Computed values

We ran vdW-DF-cx on monoclinic palladium copper oxide (PdCuO2) (C2/m) and found that its density of states within about 0.2 eV of the Fermi energy is 0.155 states/eV per atom.
We ran r2SCAN on tetragonal intermetallic Hf2WCu (P4/mmm) and found that its density of states within about 0.2 eV of the Fermi energy is 0.872 states/eV per atom and its mean magnitude of the group velocity on the Fermi surface is 4.163 10⁵ m/s.
When orthorhombic intermetallic Cu3Ni3Sn2 (Fmmm) (biaxially strained by -1.5% in the (100) plane) is calculated with HISS+SOC, the density of states within about 0.2 eV of the Fermi energy is 0.326 states/eV per atom, the elastic strain energy is 1.311 meV atom⁻¹ and the average in-plane stress (tensile positive) is -0.989 GPa.
We ran r²SCAN+SOC on In4AsBi3 (R3m) (on the lattice of Ga4AsBi3) and found that its density of states within about 0.2 eV of the Fermi energy is 0.038 states/eV per atom.
We ran r2SCAN on cubic lanthanum lutetium scandium oxide (La6LuScO2) (Fm-3m) (biaxially strained by -1% in the (001) plane) and found that its density of states within about 0.2 eV of the Fermi energy is 0.822 states/eV per atom, its elastic strain energy is 1.687 meV atom⁻¹ and its average in-plane stress (tensile positive) is -0.995 GPa.
We ran PBEsol on tetragonal CGe4Si5 (I-4m2) (under 12 GPa pressure) and found that its density of states within about 0.2 eV of the Fermi energy is 0.102 states/eV per atom.
When trigonal As2La3Sb (P-3m1) is calculated with vdW-DF3-opt2, the density of states within about 0.2 eV of the Fermi energy is 0.148 states/eV per atom.
We ran r²SCAN+SOC on monoclinic intermetallic HfPt (P21/m) and found that its density of states within about 0.2 eV of the Fermi energy is 0.451 states/eV per atom and its mean magnitude of the group velocity on the Fermi surface is 4.043 10⁵ m/s.